Simulation summary

| crystal | case | method | remark | overall reaction energy per atom removed [eV] |
|---|---|---|---|---|
| HfF4(100) | reaction Hf* + 4 F* + 3 HNMe2(g) → Hf vacancy + HfF(NMe2)3(g) + 3 HF(g) at a top Hf atom (originally bonded to 6 F), 1.52 nm² cell | HSE06-D3(BJ)//r2SCAN+rVV10 | r2SCAN+rVV10 missed its lab check on which materials etch | 6.50 |